crystal	symmetry	method	result
Ba2MgSn6	P-3m1, no. 164	r²SCAN	colour CIELAB (L*) 82; colour CIELAB (a*) -1; colour CIELAB (b*) 1; colour CIELAB (C*) 1
BaNiSr	P21/m, no. 11	r²SCAN+rVV10	log moment slope with log volume -0.93; hydrostatic bulk modulus 13.0 GPa
C32H28Cl4CuN6O2	P-1, no. 2	r²SCAN+rVV10	field gradient Vzz (Cu) -7.38 ×10²¹ V/m²; field gradient's asymmetry (Cu) 0.04; quadrupole coupling size (Cu) 39.2 MHz; highest NQR line (Cu) 19.6 MHz; field gradient Vzz (O) 17.3 ×10²¹ V/m²; field gradient's asymmetry (O) 0.79
As4FrIO6	P6/mmm, no. 191	r²SCAN+rVV10	mean Bader basin volume (Fr) 39.7 Å³; mean Bader basin volume (As) 15.7 Å³; mean Bader basin volume (O) 15.4 Å³; mean Bader basin volume (I) 42.7 Å³